{"compound": "RuZr3O", "space_group": "Pnma", "method": "r2SCAN", "B0 [GPa]": 167}
{"compound": "BeGeN2", "space_group": "Pna21", "method": "HSE06, with r2SCAN's spin-orbit correction", "computed photodiode band gap [eV]": 5.03}
{"compound": "stannite-type SnCdCu2Se4", "method": "r2SCAN, harmonic", "phonon cutoff frequency from r2SCAN [cm-1]": 237, "r2SCAN minimum phonon frequency ω_min over cell-doubling modes (< 0 if imaginary) [cm-1]": 39, "upper bound over lower bound of the lowest forbidden phonon frequency range (DFT-r2SCAN, 1 if there is none)": 1.13, "RMS displacement of Sn along one axis at 0 K (r2SCAN) [Å]": 0.0392, "tin phonon band centre ωav (r2SCAN) [cm-1]": 137, "average force constant of the Sn atoms from the r2SCAN meta-GGA [N/m]": 170}
{"compound": "AlIn2Sb3", "space_group": "I-4m2", "method": "r2SCAN+rVV10", "atomic volume [Å3/atom]": 32.7}
{"compound": "RbCs12", "space_group": "Im-3", "method": "r2SCAN", "heat of formation [eV atom⁻¹]": 0.02}
{"compound": "Bi2Pd3Cs2", "space_group": "C2/m", "method": "r2SCAN+rVV10", "heat of formation [eV atom⁻¹]": -0.35}
{"compound": "antiperovskite SnYb3O", "space_group": "Pm-3m", "method": "r2SCAN", "B0 [GPa]": 70}
{"compound": "InHgLu", "space_group": "P63mc", "system": "(11-20) slab", "method": "r2SCAN", "workfunction [eV]": 4.41}
{"compound": "MoYN3", "space_group": "C2/c", "method": "DD-RSH-CAM with spin-orbit coupling", "computed band gap [eV]": 3.26}
{"compound": "SnBi4Te7", "space_group": "P-3m1", "method": "HSE06", "computed minimum vertical gap between the valence and conduction bands [eV]": 0.67}
{"compound": "HfPbS3", "space_group": "Pnma", "system": "wavelength: 355, thickness: 2000, diameter: 80, bias: 5, gap: HSE06, bands: hse06", "method": "AMSET (on HSE06's bands)", "photodiode electron mobility μn [cm²/(V s)]": 22.5, "hole drift mobility in the photodiode [cm²/(V s)]": 20.1}
{"compound": "MoCaN3", "space_group": "C2/m", "system": "(100) slab", "method": "r2SCAN", "specific surface energy [J/m²]": 0.87}